DFT results

reaction Rh(cod)(Cp)* → Rh(Cp)* + cod* on Rh(211) precovered with 7.3 CO per nm², 1.78 nm² cell, cod: 1,5-cyclooctadiene / harmonic transition-state theory on RPBE//rev-vdW-DF2 (remark: an adsorbate's ring lies on the surface, and has nearly left its metal; the barrier may be far too high, as the path may not begin at the reactant's lowest pose; DFT didn't follow the whole path; may be too fast, as any rise to the separated fragments isn't counted; the reactant is unbound in this method, so this means little) / log10 of the forward rate constant in s⁻¹ (200 °C): -3.7 / log10 of the forward rate constant in s⁻¹ (300 °C): -0.8 / log10 of the forward rate constant in s⁻¹ (400 °C): 1.3
reaction Ru(Me-amd)2(CO)2* → Ru(Me-amd)(CO)2* + Me-amd* on Ru(0001) precovered with 3.8 NH per nm², 1.59 nm² cell, Me-amd: N,N'-dimethylacetamidinate / harmonic transition-state theory on rev-vdW-DF2 (remark: this method missed its lab check on clean surfaces' barriers; the barrier may be far too high, as the path may not begin at the reactant's lowest pose; DFT didn't follow the whole path; may be too fast, as any rise to the separated fragments isn't counted) / log10 of the forward rate constant in s⁻¹ (200 °C): 8.2 / log10 of the forward rate constant in s⁻¹ (300 °C): 9.3 / log10 of the forward rate constant in s⁻¹ (400 °C): 10.0 / log10 of the reaction probability per collision from the gas (300 °C, if the layer doesn't block it): 0.0
the reaction cyclo[CCCH2CH2CH(O)CCH2CH]* → cyclo[CCCH2CH2CH(O)CCHCH]* + H* on Ir(100) / harmonic transition-state theory on r²SCAN+rVV10//rev-vdW-DF2 (remark: the same calculation in rev-vdW-DF2 missed its lab check on barriers) / log10 of the forward rate constant in s⁻¹ (200 °C): 8.5 / log10 of the forward rate constant in s⁻¹ (300 °C): 9.4 / log10 of the forward rate constant in s⁻¹ (400 °C): 10.1 / log10 of the backward rate constant in s⁻¹ (300 °C, per site at unit coverages): 5.7